Formula & Case & Theory & Remark & φ(r = 1.8 Å) & φ(r = 2 Å) & φ(r = 2.2 Å) \\
\hline
free pair of neutral lanthanum and rhenium atoms & lowest-energy state found, ratio of the interatomic potential to the unscreened nuclear repulsion & scalar-relativistic r2SCAN & not checked against measurements; r2SCAN's free La atom has a configuration that isn't the lowest in CCSD(T); lacks spin-orbit coupling, which matters here & 4.01e-05 & -8.94e-05 & -0.000133 \\